Calculated properties

amorphous InGaZnO4, O atom (of a hydroxyl; neighbours Ga at 1.96 Å (which has 4 O), Zn at 2.16 Å (4 O), Ga at 2.17 Å (5 O); H at 0.984 Å; 0.98 Å from the defect) at interstitial H (charge -1; as a hydroxyl; nearest metals Zn at 2.3 Å, Ga at 2.3 Å, Ga at 2.5 Å, Ga at 2.6 Å and Zn at 2.9 Å) / HSE06 ΔSCF on r²SCAN geometries (remark: a learned potential made the glass; it may ionize in a larger cell; metals trap two of the electrons, and in HSE06 such forms are almost never as stable as charge +1; without the cell's charged background, about 0.2 eV higher per unit of positive charge) / ΔBE(O 1s) relative to the O mean in the defect-free film 0.97 eV